First-principles data

Ca5Ga4Sn [P4/mmm] was studied in MACE-MPA-0 (machine-learned potential), where its volume equals 25.4 Å³ per atom. the silver tin selenide AgSn2Se3 [Immm, #71] (-2% (001) biaxial strain) was studied in r2SCAN meta-GGA, where its density of states within about 0.2 eV of the Fermi level equals 0.319 states/eV per atom, its energy relative to the unstrained cell equals 6.106 meV/atom and its mean in-plane stress, positive in tension equals -2.030 GPa. Within r2SCAN meta-GGA, the ruthenium platinum nickel silicide RuPt4NiSi4 [Amm2, #38] is found to have a lattice constant a of 7.345 Å, a lattice constant b of 3.187 Å, a lattice constant c of 12.19 Å, a density of 12.25 g/cm³, a mean distance to the nearest neighbour of 2.436 Å and a shortest distance from Ru to its first shell of neighbours of 2.390 Å. the Nb-Ir-Co compound NbIr2Co [P4/mmm, #123] was studied in SCAN+rVV10, where its density of states within about 0.2 eV of the Fermi level equals 0.413 states/eV per atom and its mean Fermi velocity equals 5.357 10⁵ m/s. the cobalt magnesium germanide CoMgGe [P4/nmm, #129] was studied in r2SCAN meta-GGA, where its density of states within about 0.2 eV of the Fermi level equals 0.492 states/eV per atom. Within N12, GeS4Zn3 [Pmm2, #25] is found to have a hole mass (harmonic mean over directions) of 0.911 m_e. Within DFT (PBEsol), NbVN2 [Pmm2] (+1% uniaxial strain along [010]) is found to have a calculated band gap of 0.00 eV. ordered Li3As0.5P0.5 [P-6m2, #187] was studied in RPA@r2SCAN (remark: doubtful: it includes the strain energy of another functional's geometry), where its formation energy equals -0.81 eV per atom. As2In2ORb2 [C2/m, #12] was studied in r2SCAN meta-GGA, where its onset of strong absorption (10 per μm) equals 2.327 eV, its reflectance at 589 nm equals 26.53 %, its refractive index at 589 nm equals 3.095, its extinction coefficient at 589 nm equals 0.289, its refractive index at 193 nm equals 1.297 and its extinction coefficient at 193 nm equals 1.775. Within DD-RSH-CAM, GeO4Ti [I-4, #82] is found to have a calculated smallest direct gap of 9.424 eV. Within MACE-MPA-0 (machine-learned potential), the barium scandium indium oxide BaScIn2O6 [R-3, #148] (remark: without LO-TO splitting) is found to have a highest zone-center phonon frequency of 558 cm⁻¹. Within DFT-LDA, the silver manganese indium telluride AgMnInTe3 [Cm, #8] (uud spin arrangement) is found to have a calculated band gap of 0.33 eV. Within DFT (PBEsol), Cr3Ru [Cmcm] (remark: doubtful) is found to have a net magnetic moment of 0.27 μB per atom. Within PBEsol+DMFT, the Fe-Cu compound Fe3Cu2 [R-3m, #166] (remark: not the ground state) is found to have a largest lasting moment of a d shell in the paramagnet of 1.007 μB, a largest instantaneous moment of a d shell of 2.066 μB and a mass enhancement of the quasiparticles of 2.152. CrGaInO6Sc [R3, #146] was studied in DFT (PBEsol), where its volume equals 10.8 Å³ per atom. Within r2SCAN meta-GGA, CaO6SnTe [P312, #149] is found to have a hole mass (harmonic mean over directions) of 3.550 m_e. Within PET-OMat-S (machine-learned potential), manganese monoboride [I41/amd, #141] is found to have a shear modulus (Hill average) of 160.6 GPa, a Young's modulus (Hill average) of 394.7 GPa, an elastic constant C11 of 379.2 GPa, an elastic constant C12 of 199.5 GPa, an elastic constant C13 of 132.8 GPa and an elastic constant C33 of 499.1 GPa. the zinc lanthanum bismuth oxide Zn2LaBiO6 [R-3, #148] was studied in DFT (PBEsol), where its volume equals 14.2 Å³ per atom. Within r2SCAN meta-GGA, ordered ZnS0.6Se0.4 [Cm, #8] is found to have a calculated smallest direct gap of 2.260 eV. Co2Ni2GaSb [P-6m2] was studied in DFT (PBEsol), where its density of states within about 0.2 eV of the Fermi level equals 0.930 states/eV per atom. Ca2FNiO3 [P4/nmm, #129] was studied in r2SCAN+rVV10, where its net magnetic moment equals 0.14 μB per atom. the Mn-Zn-Al compound Mn2Zn3Al3 [Pmmm, #47] was studied in AM05, where its net magnetic moment equals 0.62 μB per atom. Within DFT (PBEsol), the Ba-La-Pt compound BaLaPt4 [F-43m, #216] is found to have a bulk modulus of 150 GPa. Within DFT-LDA, sodium tetraselenophosphate [Pmn21, #31] (remark: doubtful: it includes the strain energy of another functional's geometry) is found to have a formation energy of -0.64 eV per atom.